DFT results

Q: What does GGA-PBE give for Pb substituting for Al in GaAlN2 [R3m] (1 in 7) (remark: doubtful: it includes the strain energy of another functional's geometry)?
A: The substitution energy is 5.6 eV.

Q: What does SCAN give for Pb substituting for In (next to 1 As and 3 Sb) in In3AsSb2 [P3m1] (1 in 12) (remark: doubtful: it includes the strain energy of another functional's geometry)?
A: The substitution energy is 1.0 eV.

Task: estimate the LDA result for an Al substitutional on Sn in orthorhombic SnSi3Ge4 [No. 38] (-2% (001) epitaxial strain, dopant fraction 1/4).
Answer: substitution energy 0.1 eV

Q: What does MACE-MPA-0 (machine-learned potential) give for a Sn substitutional on Bi (7-fold site) in triclinic MnBi2Se4 [No. 2] (1/8 substitution) (remark: not the ground state)?
A: The substitution energy is -0.3 eV.

Task: estimate the r²SCAN result for an O substitutional on N in rhombohedral Zr3CN [No. 161] (1/6 substitution) (remark: doubtful: it includes the strain energy of another functional's geometry).
Answer: substitution energy -2.1 eV

Task: estimate the PET-OMat-S (machine-learned potential) result for a W substitutional on Mo in orthorhombic Ti3MoCN3 [No. 38] (1/4 substitution).
Answer: substitution energy 0.4 eV

Task: estimate the PET-MAD-S 1.6 (machine-learned potential) result for a Ti substitutional on W in orthorhombic WMo3C4 [No. 44] (1/4 substitution).
Answer: substitution energy -0.8 eV

Task: estimate the GGA-PBEsol result for an In substitutional on Sn in trigonal Si3Ge2Sn [No. 156] (1/4 substitution).
Answer: substitution energy 0.2 eV

Task: estimate the PET-OMAD-S (machine-learned potential) result for a B substitutional on C in tetragonal NbC [No. 139] (+1.6% (001) epitaxial strain, dopant fraction 1/16).
Answer: substitution energy 0.0 eV

Q: What does PET-MAD-S 1.6 (machine-learned potential) give for a Mo substitutional on Ta in orthorhombic Au3TaS2Te2 [No. 35] (-0.8% biaxial strain in the (010) plane (indexed on the ordered cell), 1 in 4)?
A: The substitution energy is 2.0 eV.

Task: estimate the r²SCAN result for an Al substitutional on Si (site 4 of 5) in monoclinic SnSi5Ge6 [No. 6] (1/10 substitution).
Answer: substitution energy 0.2 eV

Q: What does GGA-PBEsol give for a Cu substitutional on Zn in rutile ZnF2 [No. 136] (1/8 substitution) (remark: doubtful: it includes the strain energy of another functional's geometry)?
A: The substitution energy is 2.7 eV.